acid hydrolysis of the Si–N bond in the silicon nitride cluster model Si(NHSiH3)2(NH2)-NHSiH3 by H3O⁺ in aqueous solution, 3 added explicit waters, c(etchant) = 1 mol/L, along the associative path
functional: ωB97M-V/C-PCM//B3LYP-D4
remark: this method missed its lab check
free energy of adduct intermediate IM3 with respect to the isolated reactants at 25 °C: -19.2 kJ/mol
ΔG of adduct intermediate IM4 with respect to the separate reactants at 25 °C: -27.2 kJ/mol

Si(100)-(2×1), with one H on each dimer atom, etch step (*Si)2(*SiH)Si• + BCl3(g) → (*Si)2(*SiH)SiCl + BCl2(g) (the dangling bond taking Cl from BCl3), 1.18 nm² cell
functional: RPBE//r2SCAN+rVV10
remark: r2SCAN+rVV10 missed its lab check on barriers; semilocal DFT tends to lower or remove radicals' barriers
Ea (from the adsorbed state): 0.96 eV
E(TS) − E(separated reactants): 1.24 eV
transition-state energy relative to the adsorbed products: 0.18 eV
ΔE_overall (maximum of later-state minus earlier-state energy, incl. desorption): 1.24 eV

Au (Fm-3m), Rh migration by the vacancy mechanism, on Au's site, paired with a vacancy of Au
functional: PBEsol on r2SCAN geometries
remark: not checked against measurements
barrier to long-range 3D migration: 1.53 eV
maximum saddle-point energy of the dopant-moving jumps, with the lowest dopant–vacancy pair as zero: 1.53 eV
solute–vacancy binding energy (positive = attractive): 0.00 eV

transition state 1 of the Zr(OH)3-OZr(OH)3 + HF2⁻ reaction in water (Zr–O scission, cluster model of ZrO2), 6 further explicit waters, etchant at 1 mol/L, a path on which the metal first binds the new group; at this point: Zr-F forms
functional: B3LYP-D4/C-PCM
internuclear distance of the scissile Zr–O bond to the leaving group: 2.175 angstrom
imaginary frequency (absolute value): 80 cm-1
length of the partially formed Zr-F bond: 2.668 angstrom
∠(forming bond, bond to LG): 81 °

amorphous InGaZnO4 of low density (5.24 g/cm³), O atom (neighbours Zn at 1.92 Å (which has 4 O), In at 2.07 Å (4 O), In at 2.12 Å (4 O); 1.87 Å from the defect) at an O vacancy (charge +2; the missing O was bonded to 1 In, 1 Ga and 1 Zn; nearest metals Zn at 1.8 Å, In at 2.3 Å, Ga at 2.5 Å, Ga at 3.5 Å and In at 4.0 Å), 1 eV broadening, energy scale calibrated to ZnO's measured peak
functional: r2SCAN with a full core hole
remark: such values missed their lab check; a learned potential made the glass; includes a lasting rearrangement of the glass
E_onset (O K-edge, σ = 0.25 Mb): 531.58 eV
normalized first moment of the O K-edge XAS spectrum over 528–548 eV: 538.30 eV
O K-edge NEXAFS peak position (1st of 3): 532.9 eV
E_peak (O K-edge XAS, 2nd of 3 peaks): 535.8 eV
energy position of peak 3 of 3 in the O K-edge absorption spectrum: 545.9 eV

short-circuited Mo(110)/Pca2_1-ZrO2(001)/Mo(110) heterostructure, 8 cation planes thick, bcc Mo strained to fit the film, abrupt single-domain model, polarization counted from cubic fluorite, with 1/2 O removed for each outermost cation at its top interface
functional: RPBE on r2SCAN+rVV10 geometries
remark: not checked against measurements
average electron barrier of the two contacts, poled up minus poled down: -0.15 eV
up-polarity energy with respect to down polarity: 0.12 J/m2

bare TiN(100) facet, reaction AlEt3 → AlEt2* + Et* (dissociative adsorption), lateral cell area of 1.16 nm²
functional: r2SCAN+rVV10
Bader atomic charge Q(Al) of the reacting atom in the transition-state structure: 2.34 e
Bader atomic charge Q(C) of the reacting atom in the transition-state structure: -0.34 e

hydroxylated wz-ZnO(0001) with 5.6 OH per nm² in bridging positions, band of the rock of CH3 bonded to Si (the 3rd highest in wavenumber of 3 such; one mode per cell) at the reacting site after the step O-H* + SiMe3(NMe2) → O-SiMe3* + HNMe2, A_cell = 1.1 nm²
functional: rev-vdW-DF2
remark: not checked against measurements; the slab has an unscreened polarization field; the product may have lower forms
absolute IR intensity A per cell (E-field perpendicular to the surface): 0.0 km/mol

rearranged form of bare monoclinic HfO2(001), then modified (added HCl: 0.9 per nm²), recoil ejection of Cl from the surface, individual trajectory of chlorine recoiling perpendicularly outward from 0.86 Å below the slab's highest atom, initial kinetic energy 6.909 eV, 2 Cl–Hf bonds to the surface, 0 K, 1.06 nm² cell
functional: r2SCAN molecular dynamics
remark: the fragment may still share charge with the slab where its flight was stopped
restoring force on the chlorine atom at t = 77.71 fs: 0.91 eV/Å
restoring force on the chlorine atom at t = 94.21 fs: 0.55 eV/Å

C_O accompanied by added H near the interface of an a-SiO2 layer on a-InGaZnO4 (model #2), at a depth of 1.9 Å in amorphous InGaZnO4 from interface 1
functional: DFT (r2SCAN)
remark: one site in one model; includes a wider rearrangement of the stack; an unsure charge correction; not checked against measurements
energy gain on capture of a free H atom (positive if bound) without change of the charge state +4: 1.42 eV

YAG (Y3Al5O12) (Ia-3d), interstitial K, with the pure elements as reservoirs
functional: hybrid DFT (HSE06)
remark: a lower state may be missing; not checked against measurements
E_form (EF at midgap): 5.54 eV
equilibrium charge state for a mid-gap Fermi level: 1 e
E_f(q = +1, EF = E_VBM): 2.40 eV

tetragonal MoSi2 (I4/mmm), vacancy-mediated vanadium diffusion, substitutional on the Mo site, paired with V_Mo
functional: PBEsol on r2SCAN geometries
remark: the same calculation in r2SCAN missed its lab check; may not be converged with the cell's size; an upper bound
activation energy for diffusion with a frozen-in vacancy concentration: 6.19 eV

5-coordinated surface site of GaF3 (01-12), reaction Ga* + 3 F* + 3 SiBr4(g) → Ga vacancy + GaBr3(g) + 3 SiFBr3(g) at a top Ga atom (originally bonded to 5 F), A = 2.01 nm² per surface cell
functional: ωB97M-V//r2SCAN+rVV10
remark: r2SCAN+rVV10 missed its lab check on which materials etch
overall reaction energy, normalised to the number of atoms removed: 1.35 eV

wurtzite GaN (P6_3mc), boron–manganese defect pair (BGa–MnGa), charge +1, C1 symmetry, local vibrational mode: the 3rd highest of 10
functional: RPBE at r2SCAN's lattice
remark: may lie within the host's longitudinal optical band
harmonic wavenumber: 747 cm-1

4H-SiC, gallium–vacancy defect pair (GaSi–VSi), Si(h)–Si(h) pair, M = 1 μB (q = 0), M = 2 μB (q = -1), metastable at q = -1
functional: r2SCAN + one-dimensional multiphonon theory with HSE06 coupling
remark: the same atoms are lower as another defect; may be a broken-symmetry spin state; the spin is unsure; the pair isn't bound at some charges; other routes probably dominate; such values missed their lab check badly, and real capture can be far faster
hole-capture cross section of the -1 charge state at 300 K, direct multiphonon process: 2.6e-14 cm²

Ta(CH3)3Cl2(ads) → Ta(CH3)3Cl(ads) + Cl(ads) on TaSi2(10-12) (Si termination, Ta precoverage 17.7 nm⁻²), lateral cell area: 1.53 nm²
functional: rev-vdW-DF2
remark: this method missed its lab check on clean surfaces' barriers; the surface itself rearranges; it may split as it lands; the layer has a lower arrangement that the search missed; the barrier may be far too high, as the path may not begin at the reactant's lowest pose
intrinsic activation energy of the surface step, from the adsorbed reactant: 0.28 eV